Simulation summary

| compound | case | method | remark | result |
|---|---|---|---|---|
| bare, unpassivated (101) surface of the anatase polymorph of TiO2 | As atom (bonded to 3 H, and to Ti of the surface) of intact adsorbed AsH3, coverage 0.86 per nm² | PBEsol ΔSCF on r2SCAN+rVV10 geometries | its lab check passed, but had no case like this; its calibration, in a metal, may not carry over | binding energy Eb of the arsenic 3d5/2 level with respect to the vacuum level of the surface without adsorbates (calibrated to one measured line) 48.40 eV |
| fluorinated monoclinic HfO2(-111), with 18.3 F per nm² | As atom (bonded to 3 H, and to Hf of the surface) of intact adsorbed AsH3, coverage 0.76 per nm² | PBEsol ΔSCF on r2SCAN+rVV10 geometries | its lab check passed, but had no case like this; the surface is metastable, as it has a lower form; its calibration, in a metal, may not carry over; a bond of the surface opens | binding energy Eb of the arsenic 3d5/2 level with respect to the vacuum level of the surface without adsorbates (calibrated to one measured line) 49.07 eV |
| pristine copper (111) substrate | As atom (bonded to 3 N, and to Cu of the surface) of intact adsorbed As(NMe2)3, coverage 1.14 per nm² | RPBE ΔSCF on r2SCAN+rVV10 geometries | its lab check passed, but had no case like this; its calibration, in a metal, may not carry over | As 3d5/2 BE (vs. EF, one-point calibration to experiment) 43.15 eV |
| clean GaAs(110) surface | surface As atom (bonded to 3 Ga, and to Zr of the adsorbate; 0.2 Å below the adsorbate-free surface's top heavy atom) beside intact adsorbed Zr(NMe2)4, coverage 0.74 per nm² | r2SCAN ΔSCF on r2SCAN+rVV10 geometries | its lab check passed, but had no case like this; its calibration, in a metal, may not carry over | binding energy Eb of the arsenic 3d5/2 level with respect to the vacuum level of the surface without adsorbates (calibrated to one measured line) 45.30 eV |